First-principles data

* Sr2Al2Se5 (Ima2): r2SCAN formation energy -1.5 eV per atom
* triclinic MgCd2Zn2O5 (P1), P1 order: r²SCAN-L (remark: doubtful: it includes the strain energy of another functional's geometry) formation energy -1.6 eV per atom
* monoclinic Zn3AsCl3 (Pm): revTPSS (remark: doubtful: it includes the strain energy of another functional's geometry) formation energy -0.7 eV per atom
* trigonal Fe7Mn3 (P3m1): vdW-DF2 (remark: doubtful: the cells may be in different spin or electronic states, so their differences needn't come from the stated change) formation energy 0.1 eV per atom
* rhombohedral Ag2Zn3Al3 (R32): r2SCAN formation energy 0.0 eV per atom
* Mg4Se2STe (I-42m): r2SCAN formation energy -1.4 eV per atom
* tetragonal Ba5SrLa2Cd8 (I4/mmm): HSE06 formation energy -0.3 eV per atom
* orthorhombic Ag5Pd5Sn2 (Pmmm), Pmmm order with 33% unlike pairs: MACE-MPA-0 (machine-learned potential) formation energy -0.2 eV per atom
* monoclinic Ba2Au2HfS5 (C2/m): PET-MAD-S 1.6 (machine-learned potential) formation energy -1.5 eV per atom
* cubic Pd7Ge (Fm-3m): rSCAN (remark: doubtful: it includes the strain energy of another functional's geometry) formation energy -0.2 eV per atom
* triclinic Ti4NbW3Cu4 (P-1): PBEsol formation energy -0.1 eV per atom
* hexagonal La3CuTiSe7 (P63): r2SCAN formation energy -1.8 eV per atom
* rhombohedral Na4ZnSb2 (R-3m): PET-MAD-S 1.6+D3(BJ) (machine-learned potential) formation energy -0.5 eV per atom
* Hf4Zn2Cd5 (P2/m): SevenNet-l3i5 (machine-learned potential) formation energy -0.1 eV per atom
* Cd2Zn4Se3Te3 (P3m1): HSE06 formation energy -0.7 eV per atom
* Cd6SnSiNF (F-43m): LDA (remark: doubtful: it includes the strain energy of another functional's geometry) formation energy 0.2 eV per atom